- Pt6Zn2B [#225]: r2SCAN meta-GGA plasma frequency 3.74 eV, RMS Fermi velocity 3.85 ×10⁵ m/s, ρ_0λ product 15.2 ×10⁻¹⁶ Ω m²
- YMg5Pt2 [#71]: r2SCAN meta-GGA plasma frequency 5.04 eV, RMS Fermi velocity 6.60 ×10⁵ m/s, ρ_0λ product 13.8 ×10⁻¹⁶ Ω m², lowest plasma frequency ω_p 4.68 eV, largest principal value of ω_p 5.38 eV, resistivity scaling figure of merit ρλ for the best axis 11.4 ×10⁻¹⁶ Ω m²
- Fe2Si [Cmcm]: r2SCAN meta-GGA plasma frequency 5.45 eV, RMS Fermi velocity 4.40 ×10⁵ m/s, ρ_0λ product 8.66 ×10⁻¹⁶ Ω m², lowest plasma frequency ω_p 5.27 eV, largest principal value of ω_p 5.56 eV, resistivity scaling figure of merit ρλ for the best axis 8.36 ×10⁻¹⁶ Ω m²
- Na2Po5 [#12]: r²SCAN+rVV10 plasma frequency 3.70 eV, RMS Fermi velocity 6.57 ×10⁵ m/s, ρ_0λ product 27.3 ×10⁻¹⁶ Ω m², lowest plasma frequency ω_p 1.73 eV, largest principal value of ω_p 5.68 eV, resistivity scaling figure of merit ρλ for the best axis 13.4 ×10⁻¹⁶ Ω m²
- Ba4Au2Bi5 [#10]: r²SCAN+rVV10 plasma frequency 2.74 eV, RMS Fermi velocity 5.46 ×10⁵ m/s, ρ_0λ product 39.6 ×10⁻¹⁶ Ω m², lowest plasma frequency ω_p 2.00 eV, largest principal value of ω_p 3.71 eV, resistivity scaling figure of merit ρλ for the best axis 25.2 ×10⁻¹⁶ Ω m²
- Pd5AuP [#123]: r2SCAN meta-GGA plasma frequency 4.12 eV, RMS Fermi velocity 4.90 ×10⁵ m/s, ρ_0λ product 15.5 ×10⁻¹⁶ Ω m², lowest plasma frequency ω_p 3.52 eV, largest principal value of ω_p 4.39 eV, resistivity scaling figure of merit ρλ for the best axis 14.2 ×10⁻¹⁶ Ω m²
- BaLa2In2 [#127]: r2SCAN meta-GGA plasma frequency 2.53 eV, RMS Fermi velocity 2.67 ×10⁵ m/s, ρ_0λ product 23.9 ×10⁻¹⁶ Ω m², lowest plasma frequency ω_p 1.75 eV, largest principal value of ω_p 3.62 eV, resistivity scaling figure of merit ρλ for the best axis 12.8 ×10⁻¹⁶ Ω m²
- ordered Tl3Te1.5S0.5 [#12]: r²SCAN+rVV10 plasma frequency 0.51 eV, RMS Fermi velocity 3.15 ×10⁵ m/s, ρ_0λ product 670 ×10⁻¹⁶ Ω m², lowest plasma frequency ω_p 0.41 eV, largest principal value of ω_p 0.56 eV, resistivity scaling figure of merit ρλ for the best axis 552 ×10⁻¹⁶ Ω m²
- Ti2NiIr2CuAl2 [#115]: r2SCAN meta-GGA plasma frequency 2.60 eV, RMS Fermi velocity 3.01 ×10⁵ m/s, ρ_0λ product 23.1 ×10⁻¹⁶ Ω m², lowest plasma frequency ω_p 2.45 eV, largest principal value of ω_p 2.67 eV, resistivity scaling figure of merit ρλ for the best axis 22.4 ×10⁻¹⁶ Ω m²
- HfRhPdIn [#216]: r2SCAN meta-GGA plasma frequency 4.99 eV, RMS Fermi velocity 5.36 ×10⁵ m/s, ρ_0λ product 10.9 ×10⁻¹⁶ Ω m²
- Ca6Ag5 [#71]: r2SCAN meta-GGA plasma frequency 3.99 eV, RMS Fermi velocity 4.60 ×10⁵ m/s, ρ_0λ product 16.0 ×10⁻¹⁶ Ω m², lowest plasma frequency ω_p 3.54 eV, largest principal value of ω_p 4.60 eV, resistivity scaling figure of merit ρλ for the best axis 13.5 ×10⁻¹⁶ Ω m²
- Ca2RhGa [#160]: r²SCAN+rVV10 plasma frequency 4.42 eV, RMS Fermi velocity 5.82 ×10⁵ m/s, ρ_0λ product 15.5 ×10⁻¹⁶ Ω m², lowest plasma frequency ω_p 4.03 eV, largest principal value of ω_p 4.60 eV, resistivity scaling figure of merit ρλ for the best axis 14.9 ×10⁻¹⁶ Ω m²
- Pd5Pt5Au2 [#2]: r2SCAN meta-GGA plasma frequency 4.92 eV, RMS Fermi velocity 3.21 ×10⁵ m/s, ρ_0λ product 8.00 ×10⁻¹⁶ Ω m², lowest plasma frequency ω_p 4.40 eV, largest principal value of ω_p 5.22 eV, resistivity scaling figure of merit ρλ for the best axis 7.28 ×10⁻¹⁶ Ω m²
- Y2ZrPt9 [#123]: r2SCAN meta-GGA plasma frequency 3.99 eV, RMS Fermi velocity 4.44 ×10⁵ m/s, ρ_0λ product 15.8 ×10⁻¹⁶ Ω m², lowest plasma frequency ω_p 3.82 eV, largest principal value of ω_p 4.08 eV, resistivity scaling figure of merit ρλ for the best axis 15.1 ×10⁻¹⁶ Ω m²
- LaMg4Pd2 [#136]: r2SCAN meta-GGA plasma frequency 4.01 eV, RMS Fermi velocity 4.95 ×10⁵ m/s, ρ_0λ product 16.4 ×10⁻¹⁶ Ω m², lowest plasma frequency ω_p 3.52 eV, largest principal value of ω_p 4.84 eV, resistivity scaling figure of merit ρλ for the best axis 11.7 ×10⁻¹⁶ Ω m²
- TiTaVIr [#216]: r2SCAN meta-GGA plasma frequency 4.17 eV, RMS Fermi velocity 4.16 ×10⁵ m/s, ρ_0λ product 12.7 ×10⁻¹⁶ Ω m², current spin polarisation P -73 %
- CaFe2Ga [#51]: r2SCAN meta-GGA plasma frequency 3.85 eV, RMS Fermi velocity 4.02 ×10⁵ m/s, ρ_0λ product 17.1 ×10⁻¹⁶ Ω m², lowest plasma frequency ω_p 3.61 eV, largest principal value of ω_p 4.04 eV, resistivity scaling figure of merit ρλ for the best axis 14.0 ×10⁻¹⁶ Ω m²
- RbBeTiTe3 [#11]: r²SCAN+rVV10 plasma frequency 0.34 eV, RMS Fermi velocity 1.20 ×10⁵ m/s, ρ_0λ product 603 ×10⁻¹⁶ Ω m², lowest plasma frequency ω_p 0.10 eV, largest principal value of ω_p 0.54 eV, resistivity scaling figure of merit ρλ for the best axis 285 ×10⁻¹⁶ Ω m²
- Sr6PdCu [#148]: r2SCAN meta-GGA plasma frequency 2.18 eV, RMS Fermi velocity 3.57 ×10⁵ m/s, ρ_0λ product 39.9 ×10⁻¹⁶ Ω m², lowest plasma frequency ω_p 2.16 eV, largest principal value of ω_p 2.21 eV, resistivity scaling figure of merit ρλ for the best axis 38.8 ×10⁻¹⁶ Ω m²
- Sc4SBr6 [#55]: r²SCAN+rVV10 plasma frequency 1.94 eV, RMS Fermi velocity 3.62 ×10⁵ m/s, ρ_0λ product 51.3 ×10⁻¹⁶ Ω m², lowest plasma frequency ω_p 0.13 eV, largest principal value of ω_p 3.36 eV, resistivity scaling figure of merit ρλ for the best axis 17.2 ×10⁻¹⁶ Ω m²
- Ir6Zn5Ga [#71]: r2SCAN meta-GGA plasma frequency 7.09 eV, RMS Fermi velocity 7.54 ×10⁵ m/s, ρ_0λ product 8.42 ×10⁻¹⁶ Ω m², lowest plasma frequency ω_p 6.88 eV, largest principal value of ω_p 7.37 eV, resistivity scaling figure of merit ρλ for the best axis 8.03 ×10⁻¹⁶ Ω m²
- ZrVPt6 [#123]: r2SCAN meta-GGA plasma frequency 3.23 eV, RMS Fermi velocity 3.66 ×10⁵ m/s, ρ_0λ product 19.3 ×10⁻¹⁶ Ω m², lowest plasma frequency ω_p 3.15 eV, largest principal value of ω_p 3.27 eV, resistivity scaling figure of merit ρλ for the best axis 19.0 ×10⁻¹⁶ Ω m²
- CaIrGe [P21/c]: r2SCAN meta-GGA plasma frequency 2.56 eV, RMS Fermi velocity 4.01 ×10⁵ m/s, ρ_0λ product 32.1 ×10⁻¹⁶ Ω m², lowest plasma frequency ω_p 1.87 eV, largest principal value of ω_p 2.87 eV, resistivity scaling figure of merit ρλ for the best axis 26.8 ×10⁻¹⁶ Ω m²
- Ca2MnPt2 [Immm]: r2SCAN meta-GGA plasma frequency 3.21 eV, RMS Fermi velocity 4.21 ×10⁵ m/s, ρ_0λ product 22.4 ×10⁻¹⁶ Ω m², lowest plasma frequency ω_p 2.77 eV, largest principal value of ω_p 3.95 eV, resistivity scaling figure of merit ρλ for the best axis 17.2 ×10⁻¹⁶ Ω m²
- Sr2Pd2Bi3 [#63]: r²SCAN+rVV10 plasma frequency 2.66 eV, RMS Fermi velocity 4.77 ×10⁵ m/s, ρ_0λ product 34.9 ×10⁻¹⁶ Ω m², lowest plasma frequency ω_p 1.96 eV, largest principal value of ω_p 3.03 eV, resistivity scaling figure of merit ρλ for the best axis 27.7 ×10⁻¹⁶ Ω m²
- NbNi3Zn2 [#123]: r2SCAN meta-GGA plasma frequency 5.01 eV, RMS Fermi velocity 5.15 ×10⁵ m/s, ρ_0λ product 10.8 ×10⁻¹⁶ Ω m², lowest plasma frequency ω_p 4.70 eV, largest principal value of ω_p 5.15 eV, resistivity scaling figure of merit ρλ for the best axis 10.1 ×10⁻¹⁶ Ω m²
- GeAs [#166]: r²SCAN+rVV10 plasma frequency 1.02 eV, RMS Fermi velocity 4.65 ×10⁵ m/s, ρ_0λ product 224 ×10⁻¹⁶ Ω m², lowest plasma frequency ω_p 0.86 eV, largest principal value of ω_p 1.29 eV, resistivity scaling figure of merit ρλ for the best axis 151 ×10⁻¹⁶ Ω m²
- CaAg3Ge2 [#71]: r2SCAN meta-GGA plasma frequency 4.19 eV, RMS Fermi velocity 5.98 ×10⁵ m/s, ρ_0λ product 17.8 ×10⁻¹⁶ Ω m², lowest plasma frequency ω_p 3.50 eV, largest principal value of ω_p 4.83 eV, resistivity scaling figure of merit ρλ for the best axis 13.4 ×10⁻¹⁶ Ω m²
- Ba3Y2OsO9 [#164]: r2SCAN meta-GGA plasma frequency 1.10 eV, RMS Fermi velocity 1.34 ×10⁵ m/s, ρ_0λ product 58.4 ×10⁻¹⁶ Ω m², lowest plasma frequency ω_p 0.62 eV, largest principal value of ω_p 1.27 eV, resistivity scaling figure of merit ρλ for the best axis 44.6 ×10⁻¹⁶ Ω m²
- SrLaTe2 [P-3m1]: r²SCAN+rVV10 plasma frequency 2.60 eV, RMS Fermi velocity 4.69 ×10⁵ m/s, ρ_0λ product 36.7 ×10⁻¹⁶ Ω m², lowest plasma frequency ω_p 0.45 eV, largest principal value of ω_p 3.16 eV, resistivity scaling figure of merit ρλ for the best axis 24.8 ×10⁻¹⁶ Ω m²
- VRhPdCu [#99]: r2SCAN meta-GGA plasma frequency 2.10 eV, RMS Fermi velocity 2.92 ×10⁵ m/s, ρ_0λ product 40.9 ×10⁻¹⁶ Ω m², lowest plasma frequency ω_p 2.09 eV, largest principal value of ω_p 2.10 eV, resistivity scaling figure of merit ρλ for the best axis 37.8 ×10⁻¹⁶ Ω m²
- CrPd2Pt5 [#139]: r2SCAN meta-GGA plasma frequency 4.55 eV, RMS Fermi velocity 2.97 ×10⁵ m/s, ρ_0λ product 8.33 ×10⁻¹⁶ Ω m², lowest plasma frequency ω_p 3.79 eV, largest principal value of ω_p 4.89 eV, resistivity scaling figure of merit ρλ for the best axis 7.38 ×10⁻¹⁶ Ω m²